{"formula": "amorphous InGaZnO4", "case": "Ga atom (bonded to 4 O; 3.31 Å from the defect) at interstitial H (charge +1; as a hydroxyl; nearest metals In at 2.6 Å, In at 2.6 Å, In at 2.8 Å, Ga at 3.3 Å and In at 3.3 Å)", "xc": "HSE06 on r2SCAN geometries", "remark": "such values missed their lab check; a learned potential made the glass", "⁷¹Ga C_Q [MHz]": -12.6}